Computed values

According to HSE06, Ag₄SiCO₆ (Pm, No. 6) (remark: doubtful: it includes the strain energy of another functional's geometry) has an Ag₂CO₃–Ag₂SiO₃ mixing energy (P21/m endmembers as reference) of 7.568 meV atom⁻¹.